Calculated properties

formula  symmetry  method  average DOS within approximately ±0.4 eV of the Fermi level [states/eV per atom]  enthalpy of mixing ΔH$_{mix}$ with respect to pure Im$\bar{3}$m niobium and Im$\bar{3}$m tantalum [meV atom⁻¹]  VRH shear modulus G [GPa]  isotropic Young's modulus in the Voigt–Reuss–Hill (VRH) scheme [GPa]
TaNb  Pm-3m  DFT-PBEsol  1.322  -3.078  52.06  143.2